Simulation summary

AlBaPd2 (010) surface (Pmmn), 10.4 Å film by r2SCAN meta-GGA → surface energy 1.05 J/m²
AlCdSbSe (11-20) surface (R3m), 15.2 Å film by HSE06 hybrid DFT → mean distance to the nearest neighbour 2.535 Å, distance between the film's outermost nuclei 13.68 Å, shortest distance between two atoms 2.357 Å
NOZn2Zr4 (Amm2) by HSE06 hybrid DFT → formation energy -1.26 eV per atom
RuPtO4 (P21/c), (010) surface, 4.5 Å film by DFT-LDA → density of states within about 0.2 eV of the Fermi level 0.822 states/eV per atom
CoZr4 (Ibam) by HSE12s → density of states within about 0.2 eV of the Fermi level 0.824 states/eV per atom
AlHf2Ni2Sb (100) surface (I-42d), 10.5 Å film by r2SCAN meta-GGA → electron affinity 4.05 eV
InAu5Sb2 (P21/m), Pb substituting for In, 1 in 4 by r²SCAN+SOC → density of states within about 0.4 eV of the Fermi level 0.354 states/eV per atom
CoS3Sb (C2/m), freestanding sheet, 2 layers by r²SCAN+rVV10 → electron affinity 5.18 eV